Within PBEsol, a neutral Ca vacancy in In$_{5}$PdCa in P4/mmm (28-atom cell, from the pure elements) (remark: doubtful) is found to have a defect formation enthalpy ΔH$_{f}$ of 2.06 eV.
V$_{7}$Ge in I4/mmm was studied in PBEsol, where its lowest zone-centre optic mode frequency (negative when imaginary) equals 126.6 cm⁻¹.